## PbCd₃S₄ (Cm)
r2SCAN results
remark: without LO-TO splitting
ω_max(Γ): 307 cm⁻¹

## TiMnIrSn (F4̄3m)
PBEsol results
remark: without LO-TO splitting
ω_max(Γ): 239 cm⁻¹